* SnIBr2 (space group C2/m, no. 12), -1% biaxial strain in the (001) plane: DFT (LDA) volume 35.3 A^3/atom